Simulation summary

crystal	space group	system	functional	theoretical band gap E_g [eV]	lab value
orthorhombic CaCl2	Pnnm	(010) plane strained biaxially by +2.4%	DFT (PBE)	5.40	unstrained CaCl2 (Pnnm): band gap = 10.5 eV (single crystal, XPS and quantum yield)
rhombohedral Sb	-	+0.75% strain applied along the [0001] axis	PBE+SOC	0.00	unstrained Sb (amorphous): band gap = 0.1 eV
GaHg	P213	-	MS2	0.00	-
NaLiY2Te4	Cm	-	HSE06@PBE	1.59	-